tetragonal Br1 La1 O1 in P4/nmm, #129 | r2SCAN+rVV10 | bulk elastic modulus: 59 GPa
cubic K3 S3 Sb1 in P2_13, #198 | r2SCAN+rVV10 | bulk elastic modulus: 20 GPa
orthorhombic B20 Er3 Ho3 Ta4 in Cmmm, #65 | r2SCAN+rVV10 | bulk elastic modulus: 231 GPa
hexagonal Li1 O8 Pa3 in P-6, #174 | r2SCAN | bulk elastic modulus: 168 GPa
hexagonal Ge1 N2 Sc1 Ti2 in P6_3mc, #186 | r2SCAN | bulk elastic modulus: 179 GPa
tetragonal Ga10 Ni3 Pt2 in I4/mmm, #139 | r2SCAN | bulk elastic modulus: 127 GPa
Mg3Ga8As10 in P3m1 | r2SCAN | bulk elastic modulus: 65 GPa
monoclinic Br2 Cl6 Hf1 I4 Mo6 S14 in C2/m, #12 | r2SCAN+D4 | bulk elastic modulus: 16 GPa
hexagonal Cd5 In9 Ni21 Sb7 in P-6, #174 | r2SCAN | bulk elastic modulus: 113 GPa
cubic Mn1 V1 in Pm-3m, #221 | r2SCAN | bulk elastic modulus: 91 GPa
monoclinic Mg1 O5 W1 Zn1 in C2/c, #15 | r2SCAN | bulk elastic modulus: 61 GPa
hollandite-type BaRu6O12 | r2SCAN | bulk elastic modulus: 151 GPa
tetragonal In1 Zr3 in I4/mmm, #139 | r2SCAN | bulk elastic modulus: 98 GPa
V2W10N13 in I4/mmm | r2SCAN | bulk elastic modulus: 338 GPa
monoclinic Ge1 Mo4 O16 Sn3 in Pm, #6 | r2SCAN | bulk elastic modulus: 18 GPa
tetragonal Cd1 Cu2 Hf1 S4 in P-42m, #111 | r2SCAN | bulk elastic modulus: 58 GPa